Computed values

## Al3GaCaON4 (R3m, No. 160)
r2SCAN results
electronic dielectric permittivity εel (r2SCAN meta-GGA): 4.39